First-principles data

Q: What does r²SCAN+rVV10 give for ZnCa₄O₅ [R3̄m, No. 166]?
A: The modulus of rigidity (G) is 61 GPa and the Young's modulus E is 159 GPa.

Q: What does HSE06 give for Al₄CdP₄Se [R3m, No. 160]?
A: The theoretical bandgap energy is 2.24 eV.